HSE12s run on Hf2ZrCN2 in P3m1, +1.5% uniaxial strain along [11-20] finished: computed electronic band gap = 0.00 eV